Q: What does r²SCAN give for an O atom (bonded to 2 In and 2 Zn; 3.18 Å from the defect) at an O vacancy (charge +2; the missing O was bonded to 1 Ga and 3 Zn; nearest metals Zn at 2.1 Å, Zn at 2.1 Å, Ga at 2.1 Å, Zn at 2.3 Å and Ga at 3.1 Å) in amorphous-phase InGaZnO4 (remark: such values missed their lab check; a learned potential made the glass)?
A: The ¹⁷O NMR quadrupolar coupling parameter C_Q is -1.18 MHz and the asymmetry parameter of the nuclear quadrupole interaction is 0.84.